Calculated properties

[LDA] Sn13Fe2 (space group #2): density of states within about 0.4 eV of the Fermi level = 0.536 states/eV per atom
[PBEsol] ordered Ba0.5Sr1.5Cu(110) surface (space group #12), 12.5 Å film: work function = 2.59 eV
[r2SCAN] Ti4N4SO (space group #8): hole mass (harmonic mean over directions) = 3.250 m_e, highest zone-centre vibration of the computed cell = 872.5 cm⁻¹
[DD-r2SCANH] BiYMg2O6 (space group #146), neutral yttrium monovacancy, 40-atom cell: computed gap between filled and empty levels = 3.395 eV, net spin moment of the cell = 3 μB, largest spin moment on one atom = 0.719 μB
[HISS+SOC] BaAl2S4 (space group P4/nbm), (100) surface, 15.3 Å film: electron affinity = 2.32 eV
[PBEsol] NiCo2ScC (space group #123), neutral antisite scandium on the nickel sublattice, 30-atom cell: mean outward shift of the defect site's first shell of neighbours = 0.356 Å, largest shift of a host atom = 0.421 Å
[SOGGA] ZnSr2PAs(100) surface (space group #11), 7.0 Å film (remark: doubtful: it includes the strain energy of another functional's geometry): surface energy = 0.40 J/m²
[PBEsol] ZrHf5N5 (space group #12), neutral hafnium monovacancy (site 3 of 3), 33-atom cell: density of states within about 0.4 eV of the Fermi level = 0.343 states/eV per atom